1. densified vitreous SiO2, one Kr atom: r2SCAN+rVV10 (remark: not checked against measurements; the glass is a bond-switching model) median permeation barrier over 5 cells (highest point on the lowest-barrier path through the glass, relative to the free gas) 3.07 eV, E_perm incl. ZPE (top of easiest path through the glass vs. free gas, median of 5 cells) 3.10 eV, migration barrier from the lowest-energy site to the highest saddle point on the most favorable path through the glass, median across 5 simulation cells 2.84 eV, migration energy Em including zero-point energy (highest point of the easiest path across the glass, relative to the most stable site, 5-cell median) 2.85 eV